DFT results

## Al3CuLiNiZr3 (space group P-62c), at 3 gigapascals
r²SCAN results
(V − V_0)/V_0: -2.428 %

## NaPdAu3C6N6 (space group P312), at 16 GPa
r²SCAN results
(V − V_0)/V_0: -24.13 %

## Bi2MnSr (space group I-4m2), at 1.5 gigapascals
PBEsol results
(V − V_0)/V_0: -3.630 %

## Zn2Hg2CdS5 (space group R3m), at 8 gigapascals
HSE06 results
(V − V_0)/V_0: -9.725 %